Simulation summary

DFT-r2SCAN predicts that an In atom (neighbours O at 2.11, 2.12, 2.13 and 2.23 Å; nearest metal Ga at 3.09 Å; 1.96 Å from the defect) with the most spin in its sphere at an O vacancy (charge +1; the missing O was bonded to 1 In, 2 Ga and 1 Zn; nearest metals In at 2.0 Å, Ga at 2.0 Å, Zn at 2.5 Å, Ga at 2.5 Å and Ga at 3.5 Å) in amorphous In-Ga-Zn-O (In:Ga:Zn = 3:2:1) (remark: not checked against measurements; a learned potential made the glass; this method's Ga and In couplings were 30 to 70% too small in two measured radicals; the isotropic part lacks core polarization; this form is never the stable one in HSE06) has a ¹¹⁵In Fermi contact hyperfine coupling of 1672 MHz, a weakest principal hyperfine coupling to the indium-115 nucleus of 1592 MHz, a principal hyperfine parameter Aii of ¹¹⁵In (second largest in magnitude) of 1593 MHz and a ¹¹⁵In hyperfine coupling tensor principal component (largest in magnitude) of 1830 MHz. LAK on r2SCAN geometries gives an In atom (neighbours O at 2.02, 2.10, 2.16, 2.21 and 2.28 Å; nearest metal In at 2.97 Å; 4.62 Å from the defect) at an O vacancy (charge +1; the missing O was bonded to 2 In and 1 Ga; nearest metals Ga at 1.8 Å, In at 2.5 Å, In at 2.6 Å, Ga at 2.9 Å and In at 3.6 Å) in amorphous In-Ga-O with In:Ga = 3:1 (remark: not checked against measurements; a learned potential made the glass; it may ionize in a larger cell; the isotropic part lacks core polarization; this form is never the stable one in HSE06) a ¹¹⁵In Fermi contact hyperfine coupling of 69.4 MHz, a weakest principal hyperfine coupling to the indium-115 nucleus of 67.9 MHz, a principal hyperfine parameter Aii of ¹¹⁵In (second largest in magnitude) of 68.3 MHz and a ¹¹⁵In hyperfine coupling tensor principal component (largest in magnitude) of 71.9 MHz. HSE06 on r2SCAN geometries predicts that an In atom (neighbours O at 2.14, 2.18, 2.19, 2.23, 2.24 and 2.35 Å; nearest metal Ga at 2.96 Å; 4.55 Å from the defect) at interstitial H (charge 0; as H on metal; nearest metals Zn at 1.8 Å, Zn at 1.9 Å, In at 2.5 Å, Ga at 2.8 Å and Zn at 3.4 Å) in amorphous InGaZnO4 (cooled at 3 K/ps) (remark: a learned potential made the glass; the structure isn't a minimum in HSE06; this method's Ga and In couplings were 30 to 70% too small in two measured radicals; the isotropic part lacks core polarization; this form is never the stable one in HSE06) has a ¹¹⁵In Fermi contact hyperfine coupling of -33.1 MHz, a weakest principal hyperfine coupling to the indium-115 nucleus of -30.9 MHz, a principal hyperfine parameter Aii of ¹¹⁵In (second largest in magnitude) of -33.9 MHz and a ¹¹⁵In hyperfine coupling tensor principal component (largest in magnitude) of -34.4 MHz. LAK on r2SCAN geometries predicts that an In atom (neighbours O at 2.05, 2.24, 2.26, 2.29 and 2.57 Å; nearest metal Ga at 2.90 Å; 1.96 Å from the defect) with the most spin in its sphere at an O vacancy (charge +1; the missing O was bonded to 3 In; nearest metals In at 2.0 Å, In at 2.2 Å, In at 2.8 Å, Ga at 3.3 Å and Ga at 3.9 Å) in amorphous In-Ga-Zn-O (In:Ga:Zn = 1:2:1) (remark: not checked against measurements; a learned potential made the glass; the isotropic part lacks core polarization; this form is never the stable one in HSE06) has a ¹¹⁵In Fermi contact hyperfine coupling of 2821 MHz, a weakest principal hyperfine coupling to the indium-115 nucleus of 2750 MHz, a principal hyperfine parameter Aii of ¹¹⁵In (second largest in magnitude) of 2757 MHz and a ¹¹⁵In hyperfine coupling tensor principal component (largest in magnitude) of 2955 MHz. LAK on r2SCAN geometries predicts that an In atom (neighbours O at 2.13, 2.14, 2.19, 2.19, 2.27 and 2.37 Å; nearest metal Zn at 2.87 Å; 4.28 Å from the defect) at an O vacancy (charge +1; the missing O was bonded to 1 In and 2 Zn; nearest metals Zn at 1.8 Å, In at 2.0 Å, Zn at 2.3 Å, Zn at 3.4 Å and Zn at 3.5 Å) in amorphous In-Zn-O with In:Zn = 1:1 (remark: not checked against measurements; a learned potential made the glass; the isotropic part lacks core polarization; this form is never the stable one in HSE06) has a ¹¹⁵In Fermi contact hyperfine coupling of -26.9 MHz, a weakest principal hyperfine coupling to the indium-115 nucleus of -26.4 MHz, a principal hyperfine parameter Aii of ¹¹⁵In (second largest in magnitude) of -27.0 MHz and a ¹¹⁵In hyperfine coupling tensor principal component (largest in magnitude) of -27.3 MHz. HSE06 on r2SCAN geometries predicts that an In atom (neighbours O at 2.12, 2.14, 2.15, 2.16 and 2.25 Å; nearest metal In at 3.21 Å; 4.45 Å from the defect) at an O vacancy (charge +1; the missing O was bonded to 2 In and 1 Ga; nearest metals In at 1.8 Å, In at 2.1 Å, Ga at 2.6 Å, Ga at 3.2 Å and Ga at 3.4 Å) in amorphous In-Ga-O with In:Ga = 2:1 (remark: not checked against measurements; a learned potential made the glass; this method's Ga and In couplings were 30 to 70% too small in two measured radicals; the isotropic part lacks core polarization; this form is never the stable one in HSE06) has a ¹¹⁵In Fermi contact hyperfine coupling of 75.8 MHz, a weakest principal hyperfine coupling to the indium-115 nucleus of 75.2 MHz, a principal hyperfine parameter Aii of ¹¹⁵In (second largest in magnitude) of 75.8 MHz and a ¹¹⁵In hyperfine coupling tensor principal component (largest in magnitude) of 76.5 MHz. LAK on r2SCAN geometries gives an In atom (neighbours O at 2.07, 2.07, 2.16, 2.19 and 2.37 Å; nearest metal In at 3.31 Å; 2.62 Å from the defect) at an O vacancy (charge +1; the missing O was bonded to 4 In; nearest metals In at 2.1 Å, In at 2.2 Å, In at 2.6 Å, In at 2.6 Å and In at 3.7 Å) in amorphous In-Ga-Zn oxide (In:Ga:Zn = 3:1:1) (remark: not checked against measurements; a learned potential made the glass; it may ionize in a larger cell; the isotropic part lacks core polarization; this form is never the stable one in HSE06) a ¹¹⁵In Fermi contact hyperfine coupling of 103 MHz, a weakest principal hyperfine coupling to the indium-115 nucleus of 100 MHz, a principal hyperfine parameter Aii of ¹¹⁵In (second largest in magnitude) of 102 MHz and a ¹¹⁵In hyperfine coupling tensor principal component (largest in magnitude) of 107 MHz. LAK on r2SCAN geometries predicts that an In atom (neighbours O at 2.01, 2.08, 2.19, 2.22 and 2.40 Å; nearest metal In at 3.11 Å; 6.75 Å from the defect) at an O vacancy (charge +1; the missing O was bonded to 2 In and 2 Zn; nearest metals In at 1.7 Å, In at 2.1 Å, Zn at 2.4 Å, Zn at 2.7 Å and Zn at 2.9 Å) in amorphous In-Ga-Zn-O (In:Ga:Zn = 5:1:6) (remark: not checked against measurements; a learned potential made the glass; it may ionize in a larger cell; the isotropic part lacks core polarization; this form is never the stable one in HSE06) has a ¹¹⁵In Fermi contact hyperfine coupling of 33.9 MHz, a weakest principal hyperfine coupling to the indium-115 nucleus of 33.4 MHz, a principal hyperfine parameter Aii of ¹¹⁵In (second largest in magnitude) of 33.6 MHz and a ¹¹⁵In hyperfine coupling tensor principal component (largest in magnitude) of 34.7 MHz. DFT-r2SCAN gives an In atom (neighbours O at 2.09, 2.14, 2.21, 2.22, 2.23 and 2.33 Å; nearest metal Zn at 3.05 Å; 3.71 Å from the defect) at interstitial H (charge 0; as H on metal; nearest metals Zn at 1.7 Å, In at 2.2 Å, Zn at 2.3 Å, Zn at 2.7 Å and In at 3.2 Å) in amorphous In-Zn-O with In:Zn = 1:2 (remark: a learned potential made the glass; the structure isn't a minimum in HSE06; this method's Ga and In couplings were 30 to 70% too small in two measured radicals; the isotropic part lacks core polarization; this form is never the stable one in HSE06) a ¹¹⁵In Fermi contact hyperfine coupling of -36.7 MHz, a weakest principal hyperfine coupling to the indium-115 nucleus of -36.2 MHz, a principal hyperfine parameter Aii of ¹¹⁵In (second largest in magnitude) of -36.7 MHz and a ¹¹⁵In hyperfine coupling tensor principal component (largest in magnitude) of -37.0 MHz. LAK on r2SCAN geometries gives an In atom (neighbours O at 2.10, 2.18, 2.32 and 2.35 Å; H at 2.04 Å; nearest metal Ga at 2.95 Å; 1.84 Å from the defect) at an O vacancy holding one H (charge 0; as H on metal; the missing O was bonded to 1 In, 1 Ga and 1 Zn; nearest metals Ga at 1.7 Å, In at 1.8 Å, Zn at 2.1 Å, Ga at 3.5 Å and Zn at 3.6 Å) in amorphous In-Ga-Zn-O (In:Ga:Zn = 1:4:1) (remark: not checked against measurements; a learned potential made the glass; it may ionize in a larger cell; the isotropic part lacks core polarization; this form is never the stable one in HSE06) a ¹¹⁵In Fermi contact hyperfine coupling of 1593 MHz, a weakest principal hyperfine coupling to the indium-115 nucleus of 1530 MHz, a principal hyperfine parameter Aii of ¹¹⁵In (second largest in magnitude) of 1543 MHz and a ¹¹⁵In hyperfine coupling tensor principal component (largest in magnitude) of 1706 MHz. HSE06 on r2SCAN geometries gives an In atom (neighbours O at 2.05, 2.09, 2.11, 2.18 and 2.23 Å; nearest metal In at 3.26 Å; 2.74 Å from the defect) at an O vacancy (charge +1; the missing O was bonded to 3 In and 1 Zn; nearest metals In at 1.7 Å, Zn at 2.4 Å, In at 2.7 Å, In at 2.9 Å and In at 2.9 Å) in amorphous In-Zn oxide (In:Zn = 5:1) (remark: not checked against measurements; a learned potential made the glass; it may ionize in a larger cell; this method's Ga and In couplings were 30 to 70% too small in two measured radicals; the isotropic part lacks core polarization; this form is never the stable one in HSE06) a ¹¹⁵In Fermi contact hyperfine coupling of 294 MHz, a weakest principal hyperfine coupling to the indium-115 nucleus of 284 MHz, a principal hyperfine parameter Aii of ¹¹⁵In (second largest in magnitude) of 284 MHz and a ¹¹⁵In hyperfine coupling tensor principal component (largest in magnitude) of 315 MHz. HSE06 on r2SCAN geometries gives an In atom (neighbours O at 2.14, 2.16, 2.18, 2.21, 2.22 and 2.44 Å; nearest metal In at 3.20 Å; 5.08 Å from the defect) at an O vacancy (charge +1; the missing O was bonded to 2 In and 2 Zn; nearest metals Zn at 1.7 Å, In at 2.3 Å, In at 2.8 Å, Zn at 3.1 Å and Ga at 3.1 Å) in amorphous In-Ga-Zn-O (In:Ga:Zn = 1:1:2) (remark: not checked against measurements; a learned potential made the glass; it may ionize in a larger cell; this method's Ga and In couplings were 30 to 70% too small in two measured radicals; the isotropic part lacks core polarization; this form is never the stable one in HSE06) a ¹¹⁵In Fermi contact hyperfine coupling of 104 MHz, a weakest principal hyperfine coupling to the indium-115 nucleus of 103 MHz, a principal hyperfine parameter Aii of ¹¹⁵In (second largest in magnitude) of 103 MHz and a ¹¹⁵In hyperfine coupling tensor principal component (largest in magnitude) of 107 MHz.